Calculated properties

With r2SCAN+SOC, we obtain for In3Ga2As2Bi3 [R3m] a mean atomic volume of 32.0 Å³/atom.
With r2SCAN+SOC, we obtain for PdZn2 [Fm-3m] a mean atomic volume of 16.9 Å³/atom.
Calculations on BaZrTe3 [Cmmm] with PBEsol yield a mean atomic volume of 34.3 Å³/atom.
With r2SCAN, we obtain for TiTaN [P4/mmm] a mean atomic volume of 12.6 Å³/atom.
Calculations on Si2CGe [P63mc] (-1.5% isotropic strain within the (0001) plane) with PBEsol yield a mean atomic volume of 14.7 Å³/atom.
Calculations on BaPdGe3 [I4mm] (at 1 GPa) with PBEsol yield a mean atomic volume of 20.9 Å³/atom.
Calculations on BiGaF6 [R-3] (-1% isotropic strain within the (11-20) plane) with PET-OMAD-S (machine-learned potential) yield a mean atomic volume of 15.3 Å³/atom.
With rVV10, we obtain for AlSiTe3 [P-31m] a mean atomic volume of 29.9 Å³/atom.